Simulation summary

Sn2Ge5C (space group Cmm2), +1.6% biaxial strain in the (100) plane | GFN1-xTB (tight binding) (remark: without LO-TO splitting) | highest zone-center phonon 449 cm⁻¹
CSn3 (space group P3m1, No. 156) | HSE | theoretical band gap 0.00 eV